Computed values

| crystal | symmetry | case | method | result |
|---|---|---|---|---|
| SnCo2Mg | P4/mmm | substitutional Ga on the Sn site (Ga_Sn), on 1 of 8 sublattice sites | GGA-PBEsol | ΔE_sub -0.19 eV |
| Nb3AlC | Cmcm | - | WC | calculated VBM–CBM gap 0.00 eV |
| Pb5Se4Te | I4/mmm | - | DSH | calculated widest DOS gap near the Fermi level EF 0.559 eV; calculated electronic gap between occupied and empty levels 0.559 eV |
| Fe2Te | P-3m1 | - | LDA | density of electronic states g(E) within roughly 0.2 eV on either side of the Fermi level 0.833 states/eV per atom; degree of spin polarisation around EF 9.84 %; Hill shear modulus 32.88 GPa; E_Hill 84.92 GPa; elastic tensor component C11 190.0 GPa; elastic tensor component C12 84.49 GPa |
| anti-Ruddlesden-Popper Sr4Sb2O | I4/mmm | - | r²SCAN | direction-averaged hole mass mh (harmonic mean) 0.316 m_e |
| SnSb2Te4 | R-3m | substitutional Na on the Sn site (Na_Sn), on 1 of 4 sublattice sites | r2SCAN+rVV10 | ΔE_sub -1.16 eV |
| LiNbO3-type zinc metatitanate | - | substitutional Re on the Ti site (Re_Ti), on 1 of 8 sublattice sites | HSEsol | calculated electronic gap between occupied and empty levels 2.347 eV; total spin moment ms of the cell 3 μ_B |
| Al4NiPt2 | R-3m | - | r²SCAN | enthalpy of formation -0.95 eV per atom |